wurtzite AlN [P63mc], substitutional S impurity at the N site complexed with a substitutional Zr impurity at the Al site, charge -1, spin 1/2, about C1 symmetry, nucleus: Al with 3 N at 1.85 to 1.87 Å and 1 S at 2.18 Å, 3.77 Å from the atom with the most spin; PBEsol on HSE06 geometries (remark: the ground state is unsure); quadrupole coupling eQVzz/h of ²⁷Al 7.46 MHz; net spin on the atom (in its Voronoi cell) 0.014 electrons